Compound  Space group  Theory  Remark  Enthalpy of formation [eV/atom]  measured
AlSc2LaN4  R3m  PBEsol  -  -1.50  -
HfSeH2  R-3m  RPA@r²SCAN  -  -0.77  -
MgWO4  C2/c  r²SCAN+rVV10  -  -2.62  MgWO4 (P2/c): formation enthalpy -345.2 kcal/mol (298 K)
InB4N5  Imm2  PBEsol  -  -0.69  -
Rb3K2AgBiSb  R3m  PBEsol  -  -0.37  -
TiHf3N4Br4  Pm  MACE-MPA-0+D3(BJ) (machine-learned potential)  -  -1.85  -
TaRh4Al5  P4/mmm  HSE06  doubtful: it includes the strain energy of another functional's geometry  -1.14  -
RbCl3  R-3m  LDA  -  -1.19  -
MnW3  Cmmm  HSE06  doubtful  0.20  -
SrLaSb2As2  Amm2  r2SCAN  -  -1.01  -
PtZr  Pmma  r2SCAN  -  -1.06  PtZr (Cmcm): formation enthalpy -190 kJ/mol
HgAu2GeS2Te2  Fmm2  PBEsol  -  -0.04  -
Zn3Be2Se4Te  Imm2  PBEsol  -  -0.61  -
BiBa4Sb3O10  P1  optB86b-vdW  doubtful: it includes the strain energy of another functional's geometry  -2.25  -
Sb2Al2N3P  P3m1  LDA  -  -0.54  -
Pt8Zr  I4/mmm  PBEsol  -  -0.51  -
SbGa3P3As  R3m  LDA  -  -0.11  -
Zn3HgTe2S2  Cm  rMS-RPBEl  -  -0.38  -
Rh5Mo3  Amm2  HSE06  -  -0.26  -
HgZn3S2Se2  Cmm2  r2SCAN  -  -0.73  -
YCaS2  R-3m  LDA  -  -2.32  -
GaAl2P3  C222  vdW-DF3-opt2  -  -0.57  -
InAgSe2O8  C2/m  rSCAN  doubtful: it includes the strain energy of another functional's geometry  -0.90  -
In4SnTe7  P-3m1  r²SCAN+rVV10  -  -0.36  -
Al2AgLiTe2Se2  C2  r²SCAN+rVV10  -  -0.77  -
Hg2GeSiSb4  I-4  PBEsol  -  0.11  -
β-Nb2C  -  HSE06  -  -0.65  Nb2C (phase not stated): formation enthalpy -190 kJ/mol, or -0.65641 eV/atom (298 K)
Pb2SrBaO6  Imm2  r2SCAN  -  -1.91  -
Rb3CsO4  C2  PBEsol  -  -1.06  -
Pt2RhTa3  P4/mmm  TM  -  -0.57  -
Ir10MoTa  C2/m  r²SCAN-L  -  -0.32  -
CuMgAgSe2  P2/c  r2SCAN  -  -0.58  -